{"formula": "LuMgScSe4", "sg": "Imma", "case": "gap: G0W0, wavelength: 450, thickness: 500", "xc": "r2SCAN", "calculated Kane energy of the transition across the least direct gap [eV]": 0.07}
{"formula": "CrVO4", "sg": "I41md", "case": "gap: HSE06, wavelength: 589, thickness: 500", "xc": "r²SCAN+U", "calculated Kane energy of the transition across the least direct gap [eV]": 0.00}
{"formula": "NbSe2Cl2", "sg": "No. 12", "case": "gap: HSE06, wavelength: 589, thickness: 500", "xc": "r²SCAN+rVV10", "calculated Kane energy of the transition across the least direct gap [eV]": 0.05}
{"formula": "KZn2PS", "sg": "No. 107", "case": "gap: G0W0, wavelength: 589, thickness: 500", "xc": "r2SCAN", "calculated Kane energy of the transition across the least direct gap [eV]": 1.70}
{"formula": "Sr3SnSe4", "sg": "R3m", "case": "gap: HSE06, wavelength: 589, thickness: 500", "xc": "r²SCAN+rVV10", "calculated Kane energy of the transition across the least direct gap [eV]": 2.76}
{"formula": "NaBaP", "sg": "P-62m", "case": "gap: HSE06, wavelength: 589, thickness: 500", "xc": "r²SCAN+rVV10", "calculated Kane energy of the transition across the least direct gap [eV]": 0.83}
{"formula": "LiGaS2", "sg": "Pna21", "case": "gap: G0W0, wavelength: 589, thickness: 500", "xc": "r²SCAN+rVV10", "calculated Kane energy of the transition across the least direct gap [eV]": 3.18}
{"formula": "LuBiO3", "sg": "Pnma", "case": "gap: HSE06, wavelength: 589, thickness: 500", "xc": "r2SCAN", "calculated Kane energy of the transition across the least direct gap [eV]": 0.00}